DFT results

Q: What does r2SCAN give for SiB in P63/mmc?
A: The computed E_gap is 0.0 eV.

Task: estimate the G0W0 with spin-orbit coupling result for Bi2TiO5 in Cmc21.
Answer: computed E_gap 4.1 eV